Simulation summary

Formula  Symmetry  Functional  HSE06 bulk modulus [GPa]  Shear modulus calculated with the HSE06 hybrid functional [GPa]  Modulus of elasticity (HSE06) [GPa]
orthorhombic BiIrSe  Pca2_1  HSE06 hybrid DFT  137  83  208